* sphalerite ZnSe, zinc-site boron, charge +1, defect conc. 1E20 cm-3, w/o free-carrier scattering: r²SCAN + T-matrix and Boltzmann transport (remark: this method missed its lab check on dopants that give free carriers; the defect's scattering is probably a little low) κ_L at 200 K 21.1 W/(m·K), κ_L at 400 K 10.7 W/(m·K), κ_L at 600 K 6.99 W/(m·K)
* zinc blende GeSi, B_Ge, ordered cell, defect charge -1, defect density 1e20 cm⁻³, scattering by free carriers not included: HSE06 (partly with r²SCAN force constants) + T-matrix and Boltzmann transport (remark: the same calculation in r2SCAN missed its lab check on dopants that give free carriers; the real, disordered material conducts heat much less well) κ_L at 200 K 113 W/(m·K), κ_L at 400 K 62.5 W/(m·K), κ_L at 600 K 44.6 W/(m·K)
* corundum-type Ga2O3, Ti_Ga, charge state +1, free-carrier scattering neglected, defect concentration 1 × 10²⁰ cm⁻³, directionally averaged: r²SCAN + T-matrix and Boltzmann transport (remark: this method missed its lab check on dopants that give free carriers; the defect's scattering is probably a little low) κ_L at 200 K 26.7 W/(m·K), κ_L at 400 K 11.4 W/(m·K), κ_L at 600 K 7.42 W/(m·K)
* monoclinic HfO2 [P21/c], P on Hf's site, charge +1, P relaxed off the site, no free-carrier scattering, 1e20 defects/cm³, averaged over directions: r²SCAN + T-matrix and Boltzmann transport (remark: this method missed its lab check on dopants that give free carriers; the defect's scattering is probably a little low; the host's anharmonic force constants fit less well than usual) κ_L at 200 K 11.9 W/(m·K), κ_L at 400 K 7.07 W/(m·K), κ_L at 600 K 5.21 W/(m·K)